compound	method	remark	result
Fm-3m Co2MnSi(111) on P63/mmc MoTe2(0001)	r2SCAN+rVV10	this method failed a lab check: work of separation	work of separation per unit area 1.38 J m⁻²
P63/mmc Ti2AlN(0001) on I-42d MgGeP2(100)	r2SCAN+rVV10	this method failed a lab check: work of separation	work of separation per unit area 3.27 J m⁻²
hexagonal NbN (10-10)/tetragonal WSi2 (001) junction	r2SCAN+rVV10	-	work of separation per unit area 2.21 J m⁻²; d_min (film–substrate) 1.85 Å; work function difference (NbN minus WSi2) 1.02 eV
BL TcO3F	r2SCAN+rVV10	-	separation energy per unit area 0.276 J m⁻²; k_s 44.6 GPa/nm; vertical gap between the layers' outermost atomic centres 1.071 Å
tetragonal HfO2 (101)/tetragonal La2O2Te (101) junction	r2SCAN+rVV10	-	work of separation per unit area 0.70 J m⁻²; d_min (film–substrate) 2.63 Å; interfacial dipole shift 1.36 eV
Pm-3m RuAl(110) on Pmmn CrSBr(001)	r2SCAN+rVV10	this method failed a lab check: work of separation	work of separation per unit area 0.52 J m⁻²
Pnnm Bi2O2S(110) on R-3m GeSb2Te4(0001)	r2SCAN+rVV10	-	work of separation per unit area 0.28 J m⁻²; d_min (film–substrate) 3.30 Å; interfacial dipole shift -0.05 eV
tetragonal TaO2 (110)/cubic Laves phase YPt2 (111) junction	r2SCAN+rVV10	-	work of separation per unit area 2.62 J m⁻²; d_min (film–substrate) 2.17 Å; work function difference (TaO2 minus YPt2) -0.33 eV
orthorhombic SrSn (010)/cubic YZn (110) junction	r2SCAN+rVV10	-	work of separation per unit area 1.30 J m⁻²; d_min (film–substrate) 3.08 Å; work function difference (SrSn minus YZn) -1.72 eV
bcc Mo (110)/tetragonal Nb4O5 (100) junction	r2SCAN+rVV10	-	work of separation per unit area 3.83 J m⁻²; d_min (film–substrate) 2.05 Å; work function difference (Mo minus Nb4O5) 0.55 eV
cubic CoGa (111)/InSe (0001) (P-6m2) junction	r2SCAN+rVV10	this method failed a lab check: work of separation	work of separation per unit area 1.40 J m⁻²
TaN (11-20) (P-6m2)/orthorhombic SrCaSn (001) junction	r2SCAN+rVV10	this method failed a lab check: work of separation	work of separation per unit area 2.05 J m⁻²